Within r2SCAN, NiPdZn2As2 (P-4m2) is found to have a frequency of the lowest Γ-point optical mode (negative values denote imaginary frequencies) of 66.93 cm^-1.